- Pt3Li2B in P4_332, no. 212, (001) surface plane, film 5.1 angstroms in thickness: BLYP (remark: doubtful: it includes the strain energy of another functional's geometry) surface energy σ 1.14 J/m2
- FeCuSe2 in P3m1, no. 156, (11-20) surface plane, film 3.9 angstroms in thickness: PBE surface energy σ 0.30 J/m2
- SrCuO2 in Cmcm, (001) surface, 3.9 Å film: PBE+D3(BJ) surface energy σ 1.07 J/m2
- IrNiSi2 in Pmn21, (100) surface, 12.2 Å film: PBE surface energy σ 1.97 J/m2
- NiTeSe in P3m1, no. 156, (11-20) surface plane, film 5.6 angstroms in thickness: PBEsol surface energy σ 0.77 J/m2
- CuPtCo in P3m1, no. 156, (11-20) surface plane, film 5.3 angstroms in thickness: MACE-MPA-0 (machine-learned potential) surface energy σ 1.79 J/m2
- Ba3Cd2Sb4 in C2/m, (010) surface, 7.4 Å film: LDA (remark: doubtful: it includes the strain energy of another functional's geometry) surface energy σ 0.70 J/m2
- CuAl in R-3m, no. 166, (11-20) surface plane, film 4.2 angstroms in thickness: vdW-DF surface energy σ 1.18 J/m2
- ScInO3 in P3m1, no. 156, (11-20) surface plane, film 11.8 angstroms in thickness: PBEsol surface energy σ 1.32 J/m2
- SnO2 in I4/m, no. 87, (100) surface plane, film 5.4 angstroms in thickness: rigid-ion Morse (force field) surface energy σ 1.31 J/m2
- OsRb2Br6 in Fm-3m, no. 225, (111) surface plane, film 17.9 angstroms in thickness: PBEsol surface energy σ 0.08 J/m2
- Ta2TiGe2Si4 in C222, (001) surface, 13.4 Å film: PBE surface energy σ 2.41 J/m2
- Li3Mg2 in C2/m, (100) surface, 14.4 Å film: PBE+D3(BJ) (remark: doubtful: it includes the strain energy of another functional's geometry) surface energy σ 0.97 J/m2
- TaNbN2 in P-6m2, (11-20) surface, 8.8 Å film: vdW-DF-cx (remark: doubtful: it includes the strain energy of another functional's geometry) surface energy σ 3.71 J/m2
- Zn2BaAs2 in Pnma, no. 62, (010) surface plane, film 6.3 angstroms in thickness: PET-OMat-S (machine-learned potential) surface energy σ 0.51 J/m2
- TiSi in Cmmm, (010) surface, 4.1 Å film: PBEsol surface energy σ 1.26 J/m2
- Li6SbAs in R-3m, no. 166, (10-10) surface plane, film 6.5 angstroms in thickness: r2SCAN (remark: doubtful: it includes the strain energy of another functional's geometry) surface energy σ 0.65 J/m2
- TiMoSi4 in F222, (110) surface, 8.0 Å film: PBEsol (remark: doubtful: it includes the strain energy of another functional's geometry) surface energy σ 2.71 J/m2
- CuO in P4_2/mmc, no. 131, (101) surface plane, film 5.0 angstroms in thickness: PBEsol surface energy σ 0.61 J/m2
- Sn4CuPd3 in P-3m1, no. 164, (10-10) surface plane, film 3.6 angstroms in thickness: MACE-MPA-0 (machine-learned potential) surface energy σ 0.68 J/m2
- ScY in P-6m2, no. 187, (11-20) surface plane, film 6.9 angstroms in thickness: PBEsol surface energy σ 1.15 J/m2
- rocksalt YO, (001) surface plane, film 7.2 angstroms in thickness: SevenNet-0 (machine-learned potential) surface energy σ 0.70 J/m2
- C14 Al2Hf in P6_3/mmc, no. 194, (10-10) surface plane, film 9.1 angstroms in thickness: r2SCAN+D3(BJ) surface energy σ 2.12 J/m2
- stannite CdCu2GeSe4, (100) surface plane, film 8.6 angstroms in thickness: PBE (remark: doubtful: it includes the strain energy of another functional's geometry) surface energy σ 0.69 J/m2
- α-SnS in Pnma, no. 62, (010) surface plane, film 6.0 angstroms in thickness: LDA (remark: doubtful) surface energy σ 0.60 J/m2
- NbZrHfN3 in I4mm, no. 107, (110) surface plane, film 8.9 angstroms in thickness: PBE (remark: doubtful: it includes the strain energy of another functional's geometry) surface energy σ 1.31 J/m2
- W3GeSi5 in Fmm2, (010) surface, 13.7 Å film: r2SCAN+SOC (remark: doubtful: it includes the strain energy of another functional's geometry) surface energy σ 2.44 J/m2
- Ba2PCl in R-3m, no. 166, (11-20) surface plane, film 4.6 angstroms in thickness: PBEsol surface energy σ 0.51 J/m2
- CsCl-type InRh in Pm-3m, no. 221, (110) surface plane, film 11.3 angstroms in thickness: PBEsol surface energy σ 1.25 J/m2
- zabuyelite (Li2CO3) in C2/c, no. 15, (001) surface plane, film 11.2 angstroms in thickness: PBE (remark: doubtful: it includes the strain energy of another functional's geometry) surface energy σ 0.18 J/m2
- IrPdGe in P4/nmm, (100) surface, 7.8 Å film: PBE surface energy σ 1.36 J/m2
- rocksalt TiN in Fm-3m, no. 225, (110) surface plane, film 4.5 angstroms in thickness: PBEsol (remark: doubtful: it includes the strain energy of another functional's geometry) surface energy σ 3.12 J/m2